First-principles data

Formula & System & Theory & Remark & min. In-S bond length (In CN 4) [Å] & Distance from 4-coordinate In to its farthest S neighbor [Å] & min. In-S bond length (In CN 6) [Å] & Distance from 6-coordinate In to its farthest S neighbor [Å] \\
\hline
an α-In2Se3-type monolayer of In2S3 & at +2% biaxial strain, relaxed from a polar start, fourfold metal below and sixfold above & r2SCAN+rVV10 & not checked against measurements & 2.39 & 2.53 & 2.56 & 2.79 \\